| Formula | Symmetry | Case | Method | Remark | Result |
|---|---|---|---|---|---|
| orthorhombic CrAg3Te4 | Ima2 | - | r²SCAN | - | net magnetization 0.32 μB/atom |
| Mg2Pb5S5Se2 | Cm | -3% uniaxial strain along [010] | GW (G0W0@PBEsol) | - | computed bandgap 0.61 eV |
| rhombohedral CB4Cl6O | R3m | at 1.5 GPa | optB88-vdW | - | lowest q = 0 optical phonon frequency ν_opt (minus sign if imaginary) 35.59 1/cm |
| trigonal InSnCrCl6 | P3 | - | HSE | doubtful: it includes the strain energy of another functional's geometry | enthalpy of formation -1.15 eV/atom |
| orthorhombic PtCu5 | Cmmm | at 5 GPa | GGA-PBEsol | - | DOS near EF (about ±0.2 eV) 0.305 states/eV per atom; polycrystalline shear modulus in the Voigt-Reuss-Hill approximation 70.53 GPa; E_Hill 190.6 GPa; Poisson's ratio νH in the Hill approximation 0.351; polycrystalline longitudinal sound velocity 5.032 km/s; S-wave velocity of the polycrystalline material 2.412 km/s |
| orthorhombic Ba3SnS4 | Pmm2 | - | GAM | - | V/N 32.8 A^3/atom |
| tetragonal Co9ZnGa2 | P4/mmm | -1.5% biaxial strain in the (001) plane | GGA-PBEsol | - | cell length a 3.482 Å; c 10.84 Å; calculated density 9.290 g/cm3; average nearest-neighbour interatomic distance 2.462 Å; minimum first-shell coordination distance d_min of Ga 2.462 Å; distance from gallium to the furthest atom in its first coordination sphere 2.518 Å |
| orthorhombic Pt2Pd3Ni3 | Pmmm | - | EAM (force field) | - | polycrystalline shear modulus in the Voigt-Reuss-Hill approximation 57.17 GPa; E_Hill 157.1 GPa; Poisson's ratio νH in the Hill approximation 0.374; polycrystalline longitudinal sound velocity 4.534 km/s; S-wave velocity of the polycrystalline material 2.033 km/s; Debye temperature (elastic) 288.2 K |